Calculated properties

crystal & space group & functional & remark & result & observed \\
\hline
Zn2SnGeN4 & I-4 & mTASK & - & hole mass (harmonic mean over directions) 0.334 m_e & - \\
orthorhombic MgCd$_3$Te$_2$S$_2$ & Fmm2 & OFR2 & - & hole mass (harmonic mean over directions) 0.325 m_e; energy of mixing from MgCd3Te4 and MgCd3S4 in the I-42m structure 36.56 meV/atom & - \\
monoclinic Ba$_2$CaPbS$_4$ & P2/m & optPBE-vdW & doubtful & hole mass (harmonic mean over directions) 0.604 m_e & - \\
orthorhombic ScGe$_2$TaO$_6$ & Amm2 & r2SCAN & - & hole mass (harmonic mean over directions) 0.851 m_e; shear modulus (Hill average) 38.32 GPa; Young's modulus (Hill average) 102.8 GPa; Poisson's ratio (Hill average) 0.341; longitudinal speed of sound in a polycrystal 5.242 km/s & - \\
PbGe2SSeTe & I4mm & revTPSS & - & hole mass (harmonic mean over directions) 0.097 m_e & - \\
monoclinic La$_4$Ti$_4$SiGeO$_{18}$ & Cm & r2SCAN & doubtful & hole mass (harmonic mean over directions) 2.812 m_e & - \\
trigonal RaSrPd$_2$O$_6$ & P3m1 & PBEsol & - & hole mass (harmonic mean over directions) 2.885 m_e; shear modulus (Hill average) 17.22 GPa; Young's modulus (Hill average) 47.52 GPa; highest zone-centre vibration of the computed cell 611.9 cm⁻¹; Poisson's ratio (Hill average) 0.380 & - \\
tetragonal Mg$_3$BeN$_2$O & P4/mmm & PBEsol & doubtful & hole mass (harmonic mean over directions) 1.197 m_e & - \\
tetragonal KHI$_2$ & I4/mcm & PBEsol+D3(BJ) & - & hole mass (harmonic mean over directions) 0.661 m_e; shear modulus (Hill average) 7.22 GPa; Young's modulus (Hill average) 18.62 GPa; elastic constant C11 30.61 GPa; elastic constant C12 14.96 GPa & - \\
cubic BaIn$_2$O$_4$ & Fd-3m & PBEsol & doubtful & hole mass (harmonic mean over directions) 4.742 m_e & - \\
LiAgAl2Se4 & I-42m & SCAN & doubtful & hole mass (harmonic mean over directions) 0.946 m_e & - \\
monoclinic Li$_4$SnSiS$_6$ & Cm & r2SCAN+SOC & doubtful & hole mass (harmonic mean over directions) 1.544 m_e & - \\
Na2Pb2Se3 & C2/m & r2SCAN & - & hole mass (harmonic mean over directions) 0.377 m_e & - \\
triclinic Na$_2$InBiIBr$_5$ & P1 & r2SCAN & - & hole mass (harmonic mean over directions) 0.823 m_e; shear modulus (Hill average) 5.16 GPa; Young's modulus (Hill average) 13.98 GPa; Poisson's ratio (Hill average) 0.355; longitudinal speed of sound in a polycrystal 2.336 km/s & - \\
Ba3Sr3O2Se4 & C2 & PBEsol & - & hole mass (harmonic mean over directions) 0.475 m_e & - \\
zinc-blende CdSe & F-43m & LDA & - & hole mass (harmonic mean over directions) 0.114 m_e; shear modulus (Hill average) 16.52 GPa; Young's modulus (Hill average) 45.27 GPa; elastic constant C11 70.99 GPa; elastic constant C12 51.95 GPa; elastic constant C44 23.88 GPa & CdSe (F-43m): Young's modulus 53 GPa (film, on GaSb (211)B substrate, nanoindentation); CdSe (P63mc): hole mass 0.6 m_e, shear modulus 15.3 GPa \\
monoclinic SrZnSO$_5$ & C2/c & EV93 & - & hole mass (harmonic mean over directions) 2.139 m_e & - \\
tetragonal AgCd$_2$GaSe$_4$ & I-42m & r2SCAN & - & hole mass (harmonic mean over directions) 0.277 m_e; highest zone-centre vibration of the computed cell 236.1 cm⁻¹ & - \\
rhombohedral LiAuH$_2$ & R-3m & mBEEF & - & hole mass (harmonic mean over directions) 0.128 m_e & - \\
Na2LiNb3O6 & Cm & r2SCAN+D3(BJ)-ATM & - & hole mass (harmonic mean over directions) 0.725 m_e & - \\
trigonal Al$_6$As$_5$N & P31m & r2SCAN & - & hole mass (harmonic mean over directions) 0.340 m_e; shear modulus (Hill average) 50.51 GPa; Young's modulus (Hill average) 127.4 GPa; highest zone-centre vibration of the computed cell 591.5 cm⁻¹; energy of mixing from AlN and AlAs in the P63mc structure 111.7 meV/atom; Poisson's ratio (Hill average) 0.261 & - \\
KLiMgSe2 & I-4m2 & PBEsol & - & hole mass (harmonic mean over directions) 0.901 m_e; shear modulus (Hill average) 11.41 GPa; Young's modulus (Hill average) 29.56 GPa; elastic constant C11 59.14 GPa; elastic constant C12 8.33 GPa & - \\
tetragonal In$_2$GaAlSb$_4$ & P-4m2 & mBJ & - & hole mass (harmonic mean over directions) 0.121 m_e & - \\
TiSiO4 & P2/c & r2SCAN & doubtful & hole mass (harmonic mean over directions) 1.639 m_e & - \\